FrKI₂ (R-3m), (10-10) face, t_film = 12.0 Å / r²SCAN / CBM depth below vacuum 1.70 eV
YMoN3 (P21/m), (110) surface, 6.0 Å film / LDA / CBM depth below vacuum 4.30 eV
CaTaNO₂ (I4/mcm), (1 0 0) face, t_film = 5.4 Å / HSE06 / CBM depth below vacuum 2.10 eV
ScCuSSe (C2/m), (1 0 0) face, t_film = 6.2 Å / HISS / CBM depth below vacuum 3.42 eV
potassium cuprate(III) (Cmcm), (1 0 0) face, t_film = 6.7 Å / HSEsol / CBM depth below vacuum 3.01 eV
InAl₂PSb₂ (P3m1), (11-20) face, t_film = 6.4 Å / HISS (remark: doubtful: this k-mesh is coarse for a metal) / CBM depth below vacuum 4.64 eV
ordered Cd₀.₆Zn₀.₄Se₀.₂Te₀.₈ (R3m), (11-20) face, t_film = 8.8 Å / HSE06 / CBM depth below vacuum 3.60 eV
LuScS2Br2 (Pmm2), sheet, 2 layers / r2SCAN+D3(BJ) (remark: doubtful) / CBM depth below vacuum 4.54 eV